First-principles data

Q: What does DFT-r2SCAN give for Ti_i in m-hafnium(IV) oxide (total magnetization (μB): 0 for q = +2, 1 for q = +1) (remark: the spin is unsure; a lower electronic state was found; the host also self-traps holes; such values missed their lab check)?
A: The luminescence band width at 0 K for capture of a hole by the defect with charge +1 is 0.48 eV.

Q: What does rev-vdW-DF2 with HSE06 band edges give for Pt_i in rhombohedral IGZO [R3m, rhombohedral] (μi = μi(pure element) for every species) (remark: a lower state may be missing; not checked against measurements)?
A: The formation energy ΔEf with the Fermi level at the center of the bandgap is 3.15 eV and the thermodynamically stable charge state at EF = E_VBM + Eg/2 is 2 e.